{"formula": "TiW2NbC4", "sg": "Pmm2", "case": "at 10 GPa", "xc": "r2SCAN", "density of states within about 0.2 eV of the Fermi energy [states/eV per atom]": 0.532}
{"formula": "orthorhombic HgPb2Se3", "sg": "Immm, orthorhombic", "xc": "PBE", "density [g/cm³]": 8.385, "average nearest-neighbor distance ⟨d_NN⟩ [angstrom]": 2.962, "lattice parameter along the a axis [angstrom]": 4.286, "lattice parameter b [angstrom]": 6.177, "length of lattice vector c [angstrom]": 12.74, "average distance from the Se site to its 6 nearest neighbors [angstrom]": 3.043}